{"formula": "Zn4CdSSe4", "sg": "Imm2, no. 44", "xc": "PBEsol", "energy of formation [eV per atom]": -0.66}
{"formula": "HfZr2GeO8", "sg": "Pmmm", "xc": "PBEsol", "energy of formation [eV per atom]": -3.03}
{"formula": "AlB2", "sg": "P6/mmm", "xc": "r2SCAN", "remark": "doubtful: it includes the strain energy of another functional's geometry", "energy of formation [eV per atom]": -0.04, "experimental value": "formation enthalpy -67 kJ/mol (hexagonal)"}
{"formula": "Al2In2AuCo", "sg": "R-3m, no. 166", "xc": "PBE", "energy of formation [eV per atom]": -0.21}
{"formula": "ordered SnS1.5Se0.5", "sg": "Pmc21, no. 26", "case": "sheet, number of layers: 1", "xc": "revTPSS", "remark": "doubtful: it includes the strain energy of another functional's geometry", "energy of formation [eV per atom]": -0.48}
{"formula": "TiSiO4", "sg": "Cmmm, no. 65", "xc": "LDA", "remark": "doubtful: it includes the strain energy of another functional's geometry", "energy of formation [eV per atom]": -3.15}
{"formula": "W3Ge2Si4", "sg": "Fmm2, no. 42", "xc": "PBE", "energy of formation [eV per atom]": -0.18}
{"formula": "Rb2SeBr3Cl3", "sg": "R-3m, no. 166", "xc": "r²SCAN+rVV10", "remark": "doubtful: it includes the strain energy of another functional's geometry", "energy of formation [eV per atom]": -1.32}
{"formula": "ReMoS4", "sg": "C2/m, no. 12", "xc": "LDA", "remark": "doubtful: it includes the strain energy of another functional's geometry", "energy of formation [eV per atom]": -0.89}
{"formula": "Hf3SnSe8", "sg": "P-3m1", "xc": "PET-MAD-S 1.6 (machine-learned potential)", "remark": "doubtful: it includes the strain energy of another functional's geometry", "energy of formation [eV per atom]": -1.22}
{"formula": "Mo4Nb3", "sg": "C2/m, no. 12", "xc": "PBEsol", "remark": "doubtful: it includes the strain energy of another functional's geometry", "energy of formation [eV per atom]": -0.11}
{"formula": "NbTa2V3C6", "sg": "P-6, no. 174", "xc": "PBEsol", "energy of formation [eV per atom]": -0.01}
{"formula": "ZrGeSi4N8", "sg": "P1, no. 1", "xc": "PBE", "remark": "doubtful", "energy of formation [eV per atom]": -0.79}
{"formula": "GaInO3", "sg": "R3c, no. 161", "xc": "LDA", "remark": "doubtful: it includes the strain energy of another functional's geometry", "energy of formation [eV per atom]": -1.99}
{"formula": "SiSn", "sg": "P63/mmc", "xc": "PET-OMat-S (machine-learned potential)", "remark": "doubtful: it relaxed to a cell whose proportions differ from the given one's by over 8%", "energy of formation [eV per atom]": 0.39}
{"formula": "Co3Ti2HfGe2Si", "sg": "Pm, no. 6", "xc": "PBE", "remark": "doubtful: it includes the strain energy of another functional's geometry", "energy of formation [eV per atom]": -0.60}